ordered Hf3In0.5Al0.5 (space group P4/mmm, no. 123), Vac_Hf[0] (next to 8 Hf and 4 In), 32-atom simulation cell, with respect to the elemental phases by SevenNet-l3i5 (machine-learned potential) => defect formation enthalpy ΔHf 1.25 eV
NaLuPd6O8 (space group Pm-3), neutral O interstitial, 32-atom cell, from the pure elements by r2SCAN+D3(BJ)-ATM => defect formation enthalpy ΔHf 2.50 eV
SrRu2GeAs (space group I4mm, no. 107), Vac_Sr[0], 25-atom simulation cell, with respect to the elemental phases by r²SCAN => defect formation enthalpy ΔHf 3.84 eV
Mg3HfPd4 (space group I4/mmm, no. 139), C_i[0], 32-atom simulation cell, with respect to the elemental phases by MACE-MPA-0 (machine-learned potential) => defect formation enthalpy ΔHf 2.15 eV
Cs3GeF7 (space group P4/mbm, no. 127), Vac_Cs[0] (6-fold site), 44-atom simulation cell, with respect to the elemental phases by r²SCAN => defect formation enthalpy ΔHf 6.38 eV
Ir3CoSi2 (space group Pmc21, no. 26), Co_Ir[0] (next to 8 Ir and 5 Si), 24-atom simulation cell, with respect to the elemental phases by r2SCAN+rVV10 (remark: doubtful: it includes the strain energy of another functional's geometry) => defect formation enthalpy ΔHf 0.15 eV
CaCuPtGe2 (space group I-4m2, no. 119), Vac_Ge[0], 25-atom simulation cell, with respect to the elemental phases by r²SCAN => defect formation enthalpy ΔHf 1.68 eV
CaLaFe2O6 (space group R32, no. 155), La_Ca[0], 40-atom simulation cell, with respect to the elemental phases by HSE (remark: doubtful: it includes the strain energy of another functional's geometry) => defect formation enthalpy ΔHf -3.02 eV
LaRh2P2 (space group P3221), neutral La interstitial, 30-atom cell, from the pure elements by BEEF-vdW (remark: doubtful: it includes the strain energy of another functional's geometry) => defect formation enthalpy ΔHf 3.31 eV
PtAu7 (space group Fm-3m, no. 225), Vac_Au[0] (next to 12 Au), supercell size: 32 atoms, chemical potential limit: Pt-rich by HSE (remark: doubtful: it includes the strain energy of another functional's geometry) => defect formation enthalpy ΔHf 0.61 eV
C49 TiSi2, Vac_Si[0] (8-fold site), supercell size: 30 atoms, chemical potential limit: Ti-rich by PET-OMAD-S (machine-learned potential) => defect formation enthalpy ΔHf 0.59 eV
Y6As2SbBi3 (space group P-1, no. 2), Sb_As[0], 36-atom simulation cell, with respect to the elemental phases by GGA-PBEsol => defect formation enthalpy ΔHf 0.72 eV
ordered MoSSe0.5Te0.5 (space group P3m1, no. 156), Te_S[0] (site 2 of 2), 24-atom simulation cell, with respect to the elemental phases by PET-OMat-S+D3(BJ) (machine-learned potential) => defect formation enthalpy ΔHf 1.22 eV
Mg2Pt9Sn (space group P4/mmm), neutral Pt vacancy (site 3 of 4), 24-atom cell, from the pure elements by GGA-PBEsol => defect formation enthalpy ΔHf 2.18 eV
Zr3Mo3N4 (space group R32, no. 155), H_i[0], 40-atom simulation cell, with respect to the elemental phases by r²SCAN => defect formation enthalpy ΔHf 0.07 eV
ordered Mg0.4Cd0.6S0.6Te0.4 (space group Cm, no. 8), Vac_S[0] (site 1 of 3), 30-atom simulation cell, with respect to the elemental phases by vdW-DF3-opt2 (remark: doubtful: it includes the strain energy of another functional's geometry) => defect formation enthalpy ΔHf 4.38 eV
RuPtNi2Al4 (space group P4/mmm, no. 123), Vac_Ni[0] (site 1 of 2), 32-atom simulation cell, with respect to the elemental phases by BEEF-vdW (remark: doubtful: it includes the strain energy of another functional's geometry) => defect formation enthalpy ΔHf 0.82 eV
BaSrCa2Pt (space group P4/mmm), neutral Ca-on-Ba antisite, 30-atom cell, from the pure elements by HSE (remark: doubtful: it includes the strain energy of another functional's geometry) => defect formation enthalpy ΔHf -0.08 eV
Pd4AuIn3 (space group P4/mmm, no. 123), Au_In[0] (site 2 of 3), 32-atom simulation cell, with respect to the elemental phases by GGA-PBEsol (remark: doubtful) => defect formation enthalpy ΔHf 0.73 eV
Cd7HgS8 (space group P3m1), neutral Hg-on-Cd antisite (site 7 of 7), 48-atom cell, from the pure elements by N12 (remark: doubtful: it includes the strain energy of another functional's geometry) => defect formation enthalpy ΔHf 0.94 eV
ordered GeS0.375Se0.5Te0.125 (space group Pm, no. 6), Vac_Se[0] (site 4 of 4), 32-atom simulation cell, with respect to the elemental phases by vdW-DF3-opt2 (remark: doubtful: it includes the strain energy of another functional's geometry) => defect formation enthalpy ΔHf 2.21 eV
TaWMo3N5 (space group P3m1, no. 156), Ta_W[0], 40-atom simulation cell, with respect to the elemental phases by OFR2 (remark: doubtful: it includes the strain energy of another functional's geometry) => defect formation enthalpy ΔHf -2.16 eV
Nb2Co2GaBi (space group I-42d, no. 122), Vac_Co[0], 24-atom simulation cell, with respect to the elemental phases by HSE (remark: doubtful: it includes the strain energy of another functional's geometry) => defect formation enthalpy ΔHf 2.35 eV
W3Rh5 (space group Amm2, no. 38), Vac_Rh[0] (site 2 of 3), supercell size: 32 atoms, chemical potential limit: W-rich by HSE (remark: doubtful: it includes the strain energy of another functional's geometry) => defect formation enthalpy ΔHf 2.93 eV